Simulation summary

Compound	Symmetry	System	Method	Remark	Result
orthorhombic Nb1 O8 V3	Cmmm	-	GGA-PBEsol	-	density of states within about 0.4 eV of the Fermi energy 0.443 states/eV per atom; spin polarization near E$_F$ 81.22 %; largest atomic spin magnetic moment 1.318 μB
Hf2 S3 Se3 Zr1	-	Zr$_\text{Hf}$ (q = 0) center (next to 2 S and 4 Se) in a sheet, 27-atom supercell	WC	doubtful	ionization energy 5.80 eV